ωB97M-V//ωB97X-D3(BJ) gives the gas-phase dissociation YCl2(NHMe)⁺ → YCl2 + NHMe⁺ (rearranged) (remark: not checked against measurements) a D(0 K) of 1.65 eV.